Compound, Symmetry, Theory, Energy relative to the composition-weighted average of Mo₃ReS₄Te₄ and Ta₃ReS₄Te₄ in their Pm forms [meV per atom]
Ta₂MoReS₄Te₄, Pm, PBE+D3(BJ), -24.35